{"formula": "Sc2BiSbSe6", "sg": "Cm", "xc": "LDA", "electron effective mass [m_e]": 0.54}
{"formula": "C6H8Cl2N2Pd", "sg": "P2/c", "xc": "r2SCAN+rVV10", "electron effective mass [m_e]": 1.68}
{"formula": "C2H10N2O5", "sg": "P21212", "case": "at 4 GPa", "xc": "LAK", "electron effective mass [m_e]": 1.49}
{"formula": "Mg2HfZrN4", "sg": "P2/m", "case": "-1% (001) biaxial strain", "xc": "rev-vdW-DF2", "remark": "doubtful", "electron effective mass [m_e]": 0.36}
{"formula": "HgCN2", "sg": "P21/c", "xc": "optB88-vdW", "electron effective mass [m_e]": 1.14}
{"formula": "scheelite-type YVO4", "sg": "I41/a", "case": "ε_[001] = -4.5%, uniaxial", "xc": "TM", "remark": "doubtful", "electron effective mass [m_e]": 3.28}
{"formula": "HP1-SiS2", "sg": "P21/c", "case": "+1.2% shear, axes [010] and [100]", "xc": "r2SCAN+D3(BJ)", "electron effective mass [m_e]": 0.56}
{"formula": "rhombohedral In2O3", "case": "ε_[1-100] = -3%, uniaxial", "experiment": "unstrained In2O3 (Ia-3): electron mass = 0.3 m_e (density-of-states)", "xc": "EV93", "electron effective mass [m_e]": 0.19}
{"formula": "chalcopyrite AgGaSe2", "sg": "I-42d", "case": "+0.75% shear strain between [110] and [001]", "xc": "HSE06", "electron effective mass [m_e]": 0.12}
{"formula": "C8H6O4S2W", "sg": "P-1", "case": "under 2 GPa", "xc": "optB86b-vdW", "electron effective mass [m_e]": 2.97}
{"formula": "Cs3SF", "sg": "Pm-3m", "xc": "WC", "electron effective mass [m_e]": 0.27}
{"formula": "MgBe2Zn3Te6", "sg": "P3m1", "xc": "HLE16", "electron effective mass [m_e]": 0.21}
{"formula": "MgIn2O4", "sg": "Cmce", "xc": "HSE06", "electron effective mass [m_e]": 0.25}
{"formula": "Ag3InP2O8", "sg": "C2/m", "xc": "PBEsol", "electron effective mass [m_e]": 0.45}
{"formula": "beta-Zn2V2O7", "case": "+3.6% shear, axes [010] and [100]", "xc": "optB88-vdW", "remark": "doubtful: the cells may differ in a second way, such as a distortion that only some of them made, so their differences needn't come from the stated change", "electron effective mass [m_e]": 1.50}
{"formula": "CsRbTeSe", "sg": "P3m1", "xc": "PBEsol", "electron effective mass [m_e]": 0.23}